{"formula": "Co16Si7BP8 (1 -1 0)", "sg": "#1", "case": "NSP calculation", "xc": "r²SCAN", "surface energy γ [J m-2]": 2.19}
{"formula": "Li5TiP3 (0 1 0)", "sg": "#44", "case": "slab: large", "xc": "the study of adsorption in HSE06+D4 (starting from r2SCAN's structures)", "energy of adsorption of CO from the D4-corrected HSE06 hybrid functional [eV]": -0.38}